Simulation summary

K2MgF4 (I4/mmm)
functional: rev-vdW-DF2
net magnetization: 0.00 μB/atom

grumiplucite (Bi2HgS4)
functional: r2SCAN+rVV10
net magnetization: 0.00 μB/atom